With HSE06 hybrid DFT, we obtain for a complex of a substitutional indium dopant and a substitutional zinc dopant in diamond cubic Si (space group No. 227) (charge 0, spin 1/2, about Cs symmetry, nucleus: Si with 4 Si at 2.36 to 2.37 Å, 3.82 Å from the atom with the most spin, mean of 2 alike) (remark: the cell is far too small for this state) a ∫(ρ↑ − ρ↓) dV over the atom's Voronoi cell of 0.017 electrons, a s-projected spin magnetization within the atom's PAW sphere of 0.001 electrons, a PAW-sphere p spin population of the atom of 0.008 electrons and a d-projected spin magnetization within the atom's PAW sphere of 0.001 electrons.

With RPBE-D3//r2SCAN+rVV10, we obtain for the BF3 adsorption complex on Si0.5Ge0.5(100)-(2x1) at an hydrogen coverage of one atom per dimer atom (molecular adsorbate, areal density 0.82 nm⁻²) (remark: not checked against measurements; one random arrangement of the alloy) an adsorption energy, negative when adsorption is favourable of -0.15 eV.

With r2SCAN+rVV10//rev-vdW-DF2, we obtain for an adlayer of dmbd on Ru(10-11) (0.93 nm² cell, dmbd: 2,3-dimethylbutadiene) (remark: not checked against measurements) a ΔE_ads per adsorbate (mean, 1.1 nm^-2, negative = exothermic) of -3.13 eV, a ΔE_ads per adsorbate (mean, 2.2 nm^-2, negative = exothermic) of -2.96 eV and a ΔE_ads per adsorbate (mean, 3.2 nm^-2, negative = exothermic) of -2.36 eV.

With DD-r2SCAN, we obtain for a complex of a substitutional carbon impurity at the oxygen site and the oxygen vacancy in monoclinic HfO2 (global-minimum configuration found for each charge state) (remark: its two charges lie on unlike sites or axes; not checked against measurements) a (1-/2-) double acceptor level above the valence band of 5.42 eV, a pressure coefficient of the (-1/-2) transition level relative to the valence band maximum of 10 meV/GPa and a d[E_C − ε(-1/-2)]/dP of -3 meV/GPa.

Calculations on an O atom (bonded to 1 In and 2 Ga; 3.03 Å from the defect) at an O vacancy holding one H (charge -1; as H on metal; the missing O was bonded to 3 In and 1 Ga; nearest metals In at 1.6 Å, In at 1.8 Å, In at 2.2 Å, Zn at 3.5 Å and Ga at 3.6 Å) in amorphous InGaZnO4 (a-InGaZnO4) with r2SCAN meta-GGA (remark: such values missed their lab check; a learned potential made the glass; metals trap two of the electrons, and in HSE06 such forms are almost never as stable as charge +1) yield a ¹⁷O C_Q of 6.15 MHz and an electric field gradient asymmetry parameter of 0.34.

Calculations on column-ordered Sc-substituted GaN (16.7% of cations, whole columns along c) in the layered hexagonal structure with the buckling fixed at zero (relaxed lattice, Ga40Sc8N48 simulation cell) with DFT (PBEsol) yield an a-axis length of 3.383 angstrom and a unit-cell dimension along the c axis of 4.601 angstrom.

With r2SCAN+rVV10//rev-vdW-DF2, we obtain for the Ta(CH2)(CH3)2Cl2 adsorbate on an ε-TaN(10-11) slab with N termination (remark: the same calculation in rev-vdW-DF2 missed its lab check) a ΔE_form (ref. Ta(s), CH4(g), HCl(g), H2(g)) of -3.32 eV.

Calculations on MoO2Cl2 adsorbed on a full inhibitor layer of benzoic acid (bound by PhCOOH + NH2* → C7H5O2* + NH3; 4.3 per nm²), less one molecule per cell, on a-Si3N4 slab terminated by NH2 (4.3 nm⁻²) and NH (4.3 nm⁻²) (surface cell area 1.16 nm²) with transition-state theory on optB88-vdW//r2SCAN+rVV10 (remark: not checked against measurements; one patch of a glass that a learned potential made; the slab has a lower form; with estimated vibrations) yield an Arrhenius E_des for intact molecular desorption at 400 °C of 0.62 eV, a lg(k_des/s⁻¹), molecular desorption, T = 250 °C of 10.4, a lg(k_des/s⁻¹), molecular desorption, T = 400 °C of 11.8 and a lg(k_des/s⁻¹), molecular desorption, T = 550 °C of 12.6.